First-principles data

| Formula | Space group | Case | Functional | Remark | A_iso(²⁹Si) [MHz] | Anisotropic ²⁹Si hyperfine constant b (A∥ = a + 2b) [MHz] |
|---|---|---|---|---|---|---|
| diamond cubic Si | Fd-3m | Rh on Si's site, charge 0, spin 1/2, about C3v symmetry, nucleus: Si with 4 Si at 2.35 to 2.36 Å, 5.88 Å from the atom with the most spin, mean of 3 alike | DD-PBE0 on HSE06 geometries | sensitive to the k-mesh; the isotropic part lacks core polarization | -7.13 | -1.36 |
| 4H-carborundum | P63mc | O(C)-V(C) complex, 4H polytype, charge -1, spin 1/2, on the hexagonal site of C and the quasi-cubic site of C, about Cs symmetry, nucleus: Si with 4 C at 1.88 to 1.92 Å, 4.15 Å from the atom with the most spin | DFT-HSE06 | the isotropic part lacks core polarization | -30.2 | -0.18 |
| alpha-quartz silicon(IV) oxide | P3221 | Pt(Si), charge +1, spin 1/2, about C2 symmetry, nucleus: Si with 4 O at 1.59 to 1.68 Å, 3.15 Å from the atom with the most spin, mean of 2 alike | PBEsol on HSE06 geometries | the ground state is unsure; the isotropic part lacks core polarization | 7.17 | -0.36 |